{"compound": "a free-standing (100) film of 8 cation layers cut from polar orthorhombic (Pmn21) HfO2", "system": "indexed on a 3.4 × 5.1 × 3.8 Å cell, with 3 H2O taken up on each face per 39 Å² cell", "method": "r2SCAN+rVV10", "remark": "not checked against measurements; sensitive to the arrangement of H", "unsigned vacuum potential jump ΔV_vac between opposite faces [eV]": 0.00, "change in ionization potential relative to the bare film (from the bulk VBM, averaged over both surfaces) [eV]": 0.23}
{"compound": "a-InGaZnO (In:Ga:Zn = 3:2:1)", "system": "metal with a share of the trapped electrons at interstitial H (charge -1; with two electrons trapped on metals)", "method": "DFT (r2SCAN)", "remark": "such values missed their lab check, which had only other elements; a learned potential made the glass; most sites may ionize in a larger cell; some sites include a lasting rearrangement of the glass; most sites are probably less stable than at charge +1", "average absolute ¹¹⁵In quadrupole coupling constant C_Q for the 11 sites where In is bonded to 5 O [MHz]": 205}
{"compound": "YAl3N4", "space_group": "Cm, no. 8", "system": "Sc substitutional on Al, an ordered alloy, on the 2a site with 4 N neighbours at a mean 1.95 Å", "method": "DFT (r2SCAN)", "remark": "this charge state isn't settled", "scandium Bader net charge at a total defect charge of +2 [e]": 1.84}
{"compound": "ordered Hf0.5Zr0.5O2", "space_group": "Pc, no. 7", "system": "C-Si pair (C_O–Si_Hf), polar orthorhombic phase, Hf and Zr in alternate (001) planes, charge +1, spin 1/2, on the O site with 2 Hf and 1 Zr at a mean 2.11 Å, about C1 symmetry, nucleus: O with 1 C at 1.44 Å, 1 Hf at 2.13 Å and 2 Zr at 2.26 to 2.87 Å, 1.44 Å from the atom with the most spin", "method": "PBEsol on HSE06 geometries", "isotropic part of the ¹⁷O hyperfine tensor [MHz]": -1.49, "¹⁷O dipolar hyperfine coupling T (A∥ = a_iso + 2T) [MHz]": -13.5, "¹⁷O quadrupole coupling constant [MHz]": -7.10, "N↑ − N↓ in the atom's Voronoi cell [electrons]": 0.083}